Compound, Case, Functional, Ga–As(leaving group) Wiberg bond index, IAO partial charge of the central Ga [e], IAO charge q(As) of the leaving atom [e]
second transition state in the aqueous cleavage of the Ga-As bond of Ga(OH)2(H2O)-AsH2 (a cluster model of GaAs) by acid hydrolysis with H3O⁺, "2 further explicit waters, etchant at 1 mol/L, hydrolysis; at this point: Ga-As breaks", ωB97M-V/SMD//B3LYP-D4, 0.09, 1.40, 0.14